Computed values

[PBEsol] CuAu5 (space group Amm2, No. 38): average volume per atom = 16.2 A^3/atom
[HSE06] Ni2SeTe2 (100) (space group P-1, No. 2), 10.9-Å-thick slab: near-Fermi-level density of states (DOS, window half-width ≈ 0.2 eV) = 0.392 states/eV per atom